First-principles data

Calculations on the band of the torsion of OH bonded to Si (one mode per cell) at the reacting site before the step O-H* + O-Ru(EtCp)* → (O)2Ru* + EtCpH (earlier: Ru(EtCp)(dmpd) binds at O-H and loses dmpd as Hdmpd; dmpd = 2,4-dimethylpentadienyl) on amorphous SiO2 with 4.1 OH per nm² (1.5 nm² cell) with r²SCAN+rVV10 (remark: such values missed their lab check in r2SCAN+rVV10; one small patch, and a learned potential made the glass) yield a band position (harmonic approximation) of 941 cm⁻¹ and a harmonic frequency ω of the deuterated analog (D for H) of 679 cm⁻¹. With RPBE, we obtain for Se solute at the Cu(111)∥bcc-Ta(110) CSL interface (interfacial solute density of one atom per 0.78 nm², 14:10 surface cells in coincidence at 10.2°, tantalum layer strained by 3.1% and -2.7%) (remark: not checked against measurements; an idealized interface, with no sites tried inside the Ta) a minimum segregation energy over all sites, relative to a substitutional site in bulk Cu (negative if bound) of -0.86 eV. With LAK ΔSCF on r²SCAN geometries, we obtain for the metal atom (of those within 4 Å) whose 1s level changes most at interstitial H (charge +1) in amorphous In-Zn oxide (In:Zn = 2:1) (remark: not checked against measurements; a learned potential made the glass; some sites aren't minima in HSE06; some sites include a lasting rearrangement of the glass) a 1σ of the Zn 2p CLS (N = 14 sites with Zn as that atom) of 0.22 eV. With rev-vdW-DF2, we obtain for the band of the symmetric Hf-O stretch of OH bonded to two Hf (mixed with the Hf-O stretch of OH bonded to Hf; one mode per cell) on amorphous HfO<sub>2</sub> surface model (OH coverage = 6.7 nm⁻²) (1.2 nm² per periodic cell) (remark: not checked against measurements; one small patch, and a learned potential made the glass; less sure, as it couples to atoms that were held) an integrated IR absorption intensity per cell, polarised along the surface normal of 26 km/mol. Calculations on an O atom (bonded to 2 In and 2 Zn; 2.84 Å from the defect) at an O vacancy (charge +2; the missing O was bonded to 3 In; nearest metals In at 2.5 Å, In at 2.6 Å, In at 3.0 Å, Zn at 3.2 Å and Zn at 3.4 Å) in amorphous 3:1:2 indium-gallium-zinc oxide with r²SCAN (remark: not checked against measurements; a learned potential made the glass; without the cell's charged background, about 0.2 eV higher per unit of positive charge; with the core hole its sign may differ) yield an initial-state ΔBE(O 1s) vs. the O mean in the defect-free film of -0.17 eV and an initial-state O 1s core-level binding energy shift relative to the same atom in the defect-free structure of 0.03 eV. With r²SCAN, we obtain for Ta at the Ir(111)/β-Si<sub>3</sub>N<sub>4</sub>(0001) coincidence interface (substituting on the most open Ir site, one solute atom per 1.60 nm², matched at 25:3 surface cells, rotated by 30°, Si<sub>3</sub>N<sub>4</sub> strained by 3.2% and 3.2%) (remark: not checked against measurements; an idealized interface, with no sites tried inside the Si3N4) an impurity segregation energy with respect to the substitutional position in bulk Ir (negative = attractive) of 0.12 eV. With PBEsol on HSE06 geometries, we obtain for the point defect Na<sub>In</sub> in zinc blende indium(III) phosphide (charge -1, spin 1/2, about C3v symmetry, nucleus: In with 4 P at 2.55 to 2.56 Å, 4.52 Å from the atom with the most spin, mean of 3 alike) a Voronoi spin population of the atom of -0.001 electrons. With r²SCAN, we obtain for germanium monotelluride in R3m (polar rhombohedral structure, in compression along [10-10], other stresses relaxed) an elastic modulus E in the small-strain limit of 65 GPa. Calculations on NH<sub>2</sub> adsorbate on Ge(110) with a complete Ge–H termination layer (coverage 0.74 per nm², reacted: NH3 (with H from the surface, unbound)) with rev-vdW-DF2//r²SCAN+rVV10 (remark: not checked against measurements; other products may be lower) yield an energy change on reactive adsorption of the gas-phase molecule (negative if exothermic) of -2.07 eV. Calculations on the point defect Sc<sub>Hf</sub> in ordered Hf<sub>0.5</sub>Zr<sub>0.5</sub>O<sub>2</sub> in Pc (M<sub>tot</sub> = 1 μ_B at q = 0, M<sub>tot</sub> = 0 μ_B at q = -1) with r²SCAN + one-dimensional multiphonon theory with HSE06 coupling (remark: the same atoms are lower as another defect; the host also self-traps holes; from an extrapolated curve; such values missed their lab check badly, and real capture can be far faster) yield a hole capture cross section by direct multiphonon emission at 300 K for the defect in charge state -1 of 8.5e-16 cm². With ωB97M-V//ωB97X-D3(BJ), we obtain for the gas-phase protolysis Ti(N(CH3)2)3Cp + HI → Ti(N(CH3)2)2CpI + HN(CH3)2 an Eckart tunneling correction factor for the highest transition state at 100 °C of 1, an Eckart tunneling correction factor for the highest transition state at 200 °C of 1, an Eckart tunneling correction factor for the highest transition state at 300 °C of 1 and an Eckart tunneling correction factor for the highest transition state at 400 °C of 1. Calculations on the point defect Sb<sub>N</sub> in 2H-aluminium nitride (charge +1, spin 1/2, about C3v symmetry, nucleus: Sb with 4 Al at 2.39 to 2.55 Å, part of the defect and with the most spin) with DD-PBE0 on HSE06 geometries (remark: the isotropic part lacks core polarization) yield an isotropic ¹²¹Sb hyperfine coupling constant of 127 MHz and an anisotropic ¹²¹Sb hyperfine constant b (A∥ = a + 2b) of 446 MHz. With HSE, we obtain for a C vacancy near the interface of nitrided SiO2 on the polar faces of 4H-SiC (3.2 Å into the 4H-SiC from interface 2, the C face, (000-1), of 4H-SiC against nitrided SiO2, at a site bonded to 4 Si, Fermi level at the VBM of 4H-SiC, against graphite) (remark: one site in one model; includes a wider rearrangement of the stack; the carrier is trapped on other atoms nearby; involves a charge that breaks a bond of the interface's own; not checked against measurements) a defect formation energy in charge state +1 of 2.16 eV and a defect formation energy in charge state 0 of 3.43 eV. With HSE, we obtain for a silicon dangling bond back-bonded to three N atoms with an O atom added, near the interface of Si<sub>3</sub>N<sub>4</sub> on the polar faces of GaN (1.0 Å deep in a-Si<sub>3</sub>N<sub>4</sub> on N-face GaN (000-1), interface 2) (remark: one site in one model; the passivant also bonds to other atoms; this method missed its lab check) a Fermi contact coupling of 14N at the atom carrying the most spin, charge state 0 of 33.1 MHz. With harmonic transition-state theory on optB88-vdW//rev-vdW-DF2, we obtain for H<sub>2</sub>O<sub>2</sub>* → OOH* + H* on Rh(111) already carrying 11.9 × 10¹⁴ O adatoms/cm² (slab cell with a surface area of 1.01 nm²) (remark: the same calculation in rev-vdW-DF2 missed its lab check on clean surfaces' barriers; the layer rearranges into a higher form than its reference, and a lower one may exist; an adsorbed state may be short-lived) a log10(k<sub>rev</sub>/s⁻¹) at 300 °C, per site at unit coverages of 12.6. With r²SCAN+rVV10, we obtain for a single Se atom on free-standing graphene with a six-atom, one-ring hole whose 6 edge atoms are each terminated by one H (remark: the atom probably desorbs more easily than it passes) a zero-point energy correction to the permeation barrier from the adsorption site of 0.00 eV.